crystal, system, method, remark, result
gaseous RuH(C2H5)CpI(CO), -, ωB97X-D3(BJ), "a species has a lower, rearranged form", electric dipole magnitude 5.73 D
gas-phase reaction Rh(EtCp)(C2H4)2 → Rh(EtCp)(C2H4) + C2H4, -, PBE0-D3(BJ), -, "r(Rh-C), leaving ligand, reactant geometry 2.108 Å; total WMBO to the leaving ligand 1.06; net charge on the dissociating ligand in the undissociated reactant from Bader analysis -0.15 e; non-ZPE-corrected dissociation energy to fragments in their unrelaxed geometries 257 kJ/mol"
non-crystalline InGaZnO4 carrying 6.9 OH per nm² of surface, "surface O atom (bonded to Zn and Ga, and to B of the adsorbate; 0.5 Å below the adsorbate-free surface's top heavy atom) beside intact adsorbed BF3, coverage 0.86 per nm²", r2SCAN+rVV10, "one small patch, and a learned potential made the glass; the surface is metastable, as it has a lower form; partly dissociated, with a bond stretched by over 18%; a bond of the surface opens", interatomic distance between bonded O and Zn atoms 1.91 Å; interatomic distance between bonded O and Ga atoms 1.96 Å; distance from surface O to the bonded B atom of the adsorbate 1.42 Å
vacuum-separated Hf0.5Zr0.5O2 (011) slab containing 8 cation layers and constructed from the monoclinic structure (space group P21/c), "Hf and Zr in alternate planes, in-plane lattice relaxed, with areas as cut, bare", HSE06 on r2SCAN+rVV10 geometries, not checked against measurements; the k-mesh can miss a band edge, "electron affinity (EA) based on the bulk conduction band edge, averaged over the top and bottom surfaces 1.73 eV"
"ZrO2(-111) (monoclinic, fluorinated surface, 18.0 F/nm²)", "ligand transfer F* + Si(CH3)4 → CH3* + SiF(CH3)3, which hands CH3 to a top Zr atom (originally bonded to 5 F and 3 O), 1.33 nm² cell", RPBE//r2SCAN+rVV10, "r2SCAN+rVV10 missed its lab check on barriers; a higher saddle may lie on the way; a lower path may exist; other bonds change too; the product has a lower form; the starting site has a lower form; the surface is metastable, as it has a lower form", "max_(i<j) (Ej − Ei) along the reaction path, including desorption 2.87 eV"
gas-phase reaction BMe2(OEt) → BHMe2 + MeCHO, -, transition-state theory on ωB97M-V//PBE0-D3(BJ), not checked against measurements, log10 k∞ (s⁻¹) at 200 °C -11.2; log10 k∞ (s⁻¹) at 300 °C -6.9; log10 k∞ (s⁻¹) at 400 °C -3.8
single Ta atom on free-standing ML 1H-MoS2 with a pair of nearest-neighbour vacant S columns, -, RPBE on r2SCAN+rVV10 geometries, the same calculation in r2SCAN+rVV10 missed its lab check; a lower state that displaces an atom of the sheet isn't counted, "adsorption energy at the most stable site, relative to the isolated atom (positive = bound) 6.44 eV; energy change from an adatom on the pristine sheet to the most stable site -4.13 eV"
MoO2F2/H2O thermal ALD process for Mo on Mo(110), "doses: 10 Pa for 2 s then 100 Pa for 10 s, with 5 s purges", a mean-field microkinetic model on rev-vdW-DF2 (worse than guessing on published processes), "this model missed its lab check; saturation is unsure, as dense layers rebuild the surface; no growth of Mo, with solid MoO2 favoured; that may be false, as this functional puts deposition too far uphill", net areal density of Mo atoms added per cycle at 100 °C 0.00 atoms/nm²; net areal density of Mo atoms added per cycle at 200 °C 0.00 atoms/nm²; net areal density of Mo atoms added per cycle at 300 °C 0.00 atoms/nm²; net areal density of Mo atoms added per cycle at 400 °C 0.00 atoms/nm²
"amorphous mixed oxide of indium, gallium and zinc in the atomic proportions 4:1:1", "In atom (bonded to 5 O; 2.56 Å from the defect) at interstitial H (charge +1; as a hydroxyl; nearest metals In at 2.4 Å, In at 2.6 Å, In at 2.7 Å, Zn at 2.7 Å and In at 3.1 Å)", r²SCAN, "such values missed their lab check, which had only other elements; a learned potential made the glass; the sign means little, as η is near 1", ¹¹⁵In NQCC (C_Q) -67 MHz; electric field gradient asymmetry parameter 0.97
NiCl2(10-14), "reaction Ni(NMe3)2* + 2 Cl* → Ni vacancy + NiCl2(NMe3)2(g) at a top Ni atom (originally bonded to 5 Cl), 1.44 nm² cell", rev-vdW-DF2//r2SCAN+rVV10, not checked against measurements, energy change on desorption of the etch product 1.54 eV
a regular O atom near the interface of amorphous Al2O3 on amorphous InGaZnO4, "3.1 Å into the amorphous Al2O3 from interface 2, total charge +1, reaction: O-H → H on another O, sought towards the channel's middle", r²SCAN, one path at one site in one model; may include a change elsewhere in the stack; an end point may not be fully relaxed; the products have a lower arrangement; only H's modes are counted; not checked against measurements, "ZPE correction to Ea,fwd with ordinary hydrogen (protium) -0.147 eV; ΔE_ZPE‡ (forward, D) -0.104 eV; ZPVE correction to the reverse reaction barrier with H -0.139 eV; zero-point contribution to the barrier of the back reaction with deuterium -0.099 eV; ZPE correction to the reaction energy (H) -0.007 eV; ΔZPE of reaction for D -0.005 eV"
zinc blende ZnO with Na on 4.17% of the cation sites and Sc on 4.17% of the cation sites, "stress-free, one quasi-random Zn44Na2Sc2O48 cell", PBEsol, not checked against measurements, a-axis length 4.575 Å
SiFI₂* → SiI₂* + F* on the Si-terminated Mo₃Si(110) surface, -, optB88-vdW//rev-vdW-DF2, the same calculation in rev-vdW-DF2 missed its lab check, transition-state energy relative to the adsorbed reactant 1.09 eV
[Pt(H2O)4]²⁺ + C6H5N3 ⇌ [Pt(C6H5N3)(H2O)3]²⁺ + H2O in water, "ligand, in any protonation state: benzotriazole", ωB97M-V/SMD//B3LYP-D4 with 12 explicit outer waters plus a DLPNO-CCSD(T) correction found without them, the same calculation in ωB97M-V/SMD missed its lab check; the method's mean absolute error on like measurements is 2.3 log units, log K for binding at 25 °C 12.0
O2* → 2 O* on acac-precovered Ir(111) (1.9 acac/nm²), "1.61 nm² cell, acac: acetylacetonate", optB88-vdW//rev-vdW-DF2, "the same calculation in rev-vdW-DF2 missed its lab check on clean surfaces' barriers; an adsorbed state may be short-lived; the barrier may be too high, as the path starts above the reactants' lowest state", transition-state energy relative to the adsorbed reactant 0.30 eV
amorphous-phase Al3O3N, "reaction Al-O + H2O → Al-OH + H-O of one molecule with one Al-O bond, at one 1.85 Å bond picked for a low transition state, with the attacked Al bonded to 4 O and 1 N, and the leaving O to 3 Al at angles of 132° and 139° to the bond", r2SCAN+rVV10, "barely checked against measurements; a learned potential made the glass; other bonds change too; probably about 0.2 eV too low, to judge by coupled cluster on molecules; the search is unsure in glasses with a metal; includes the molecule's move from another atom, where it may react more easily; a higher saddle may lie on the way", activation energy relative to the molecule's lowest-energy state next to the bond 0.19 eV